Calculated properties

HSE06 run on MgVO3 in Cmcm, (010) surface, 20.3 Å film finished: highest spin moment of any atom = 0.785 μB
HSE06 run on infinite-layer PrNiO2 (remark: doubtful) finished: highest spin moment of any atom = 1.913 μB
HSE06 run on BaFeTeO6 in P312, No. 149 (remark: doubtful: the run may have ended in a false, metastable or unconverged electronic or spin state) finished: highest spin moment of any atom = 2.037 μB
PBEsol run on KNaEuNbO5(100) surface in P4/nmm, No. 129, slab thickness = 5.6 Å finished: highest spin moment of any atom = 6.011 μB
HSE12s run on SrNi4O8 in R-3m, No. 166, N substituting for Ni (N_Ni) (site 1 of 2), 6.25% N doping (remark: doubtful: the cells may differ in a second way, such as a distortion that only some of them made, so their differences needn't come from the stated change) finished: highest spin moment of any atom = 1.072 μB
r2SCAN+D3(BJ)-ATM run on SrRh2O6(11-20) surface in P-31m, No. 162, slab thickness = 5.2 Å finished: highest spin moment of any atom = 0.000 μB
PBEsol+D3(BJ) run on In2GaAl3P6 in P3m1, No. 156, neutral In vacancy defect (Vac_In) (site 2 of 2), supercell of 36 atoms finished: highest spin moment of any atom = 0.257 μB
HSE06 run on CoPtF6(10-10) surface in R-3, No. 148, slab thickness = 4.3 Å finished: highest spin moment of any atom = 3.232 μB
r2SCAN run on ordered PtS0.75Se1.25, Bi substituting for Pt (Bi_Pt) (site 4 of 4) in a sheet, 12.5% Bi doping finished: highest spin moment of any atom = 0.141 μB
HSE06 run on perovskite InCrO3(100) surface, slab thickness = 10.7 Å (remark: not the ground state) finished: highest spin moment of any atom = 2.584 μB
MGGAC run on Cs2UBr6 in Fm-3m, (111) surface, 6.4 Å film finished: highest spin moment of any atom = 2.058 μB
r2SCAN+rVV10+SOC run on MnPtSe2S2 in P2/m, No. 10 (remark: not the ground state) finished: highest spin moment of any atom = 3.285 μB, maximum absolute m_orb over all atomic sites = 0.008 μB
HSE06 run on Ba2UMnS4O2 in I4/mmm, No. 139 finished: highest spin moment of any atom = 4.430 μB
PBEsol run on FeAl2 in Fd-3m, Sn substituting for Al (14-fold site), 1 in 16 (remark: doubtful) finished: highest spin moment of any atom = 0.499 μB
HSE12 run on matlockite-type EuOCl finished: highest spin moment of any atom = 5.960 μB
PBEsol run on UMo2O6 in C2/m finished: highest spin moment of any atom = 1.473 μB
r2SCAN run on Ba3W2O9 in R-3c, Re substituting for W, 1 in 4 (remark: doubtful: differences from other cells or methods may come from unequal k-meshes, smearings or other settings) finished: highest spin moment of any atom = 0.421 μB
r2SCAN+D3(BJ)-ATM run on Na4MoN2O2 in P-1, Cl substituting for O (4-fold site), 1 in 8 (remark: doubtful: differences from other cells or methods may come from unequal k-meshes, smearings or other settings) finished: highest spin moment of any atom = 0.343 μB
PBEsol run on MnCu4In(10-10) surface in P6_3mc, No. 186, slab thickness = 12.7 Å (remark: doubtful: the result may have an error that comes from the set-up or the analysis) finished: highest spin moment of any atom = 3.967 μB
HSE06 run on Sr2IrNiO6(100) surface in I4/m, No. 87, slab thickness = 5.5 Å finished: highest spin moment of any atom = 1.367 μB
PBEsol run on M-type LuTaO4 in C2/c, Re substituting for Lu, 25% Re (remark: doubtful: the result may have an error that comes from the set-up or the analysis) finished: highest spin moment of any atom = 1.145 μB
PBEsol run on K2NiF4-type Ca2SiO4, Ta substituting for Ca (Ta_Ca), site fraction 1/10 (remark: doubtful: two programs disagree under PBEsol) finished: highest spin moment of any atom = 1.283 μB
r2SCAN run on scheelite-type LuVO4 in I41/a, Ge substituting for O, 1 in 16 (remark: doubtful: differences from other cells or methods may come from unequal k-meshes, smearings or other settings) finished: highest spin moment of any atom = 1.457 μB
WC run on Mn3Ga2Al in Cmmm, (100) surface, 7.6 Å film finished: highest spin moment of any atom = 3.412 μB
HSE06 run on IrF4(010) surface in Fdd2, No. 43, slab thickness = 14.3 Å finished: highest spin moment of any atom = 1.551 μB
r2SCAN run on RbCdCrCl6 in P312 finished: highest spin moment of any atom = 2.827 μB
PBEsol run on MnSn4Te5 in I4, (110) surface, 13.8 Å film (remark: not the ground state) finished: highest spin moment of any atom = 4.276 μB
PBEsol run on CsTbS2 in R-3m finished: highest spin moment of any atom = 5.864 μB
r2SCAN run on Cs2RuF2I4 in I4/mmm, No. 139 finished: highest spin moment of any atom = 1.670 μB
PBEsol+U run on ordered Li2MnBr3.75Cl0.25 in Imm2, No. 44 finished: highest spin moment of any atom = 4.612 μB
r2SCAN+rVV10 run on MgCo5Ga4(101) surface in P4/mmm, No. 123, slab thickness = 11.2 Å (remark: doubtful) finished: highest spin moment of any atom = 1.929 μB
r2SCAN run on cubic SnTe, Rh substituting for Sn (Rh_Sn), site fraction 1/16 finished: highest spin moment of any atom = 0.560 μB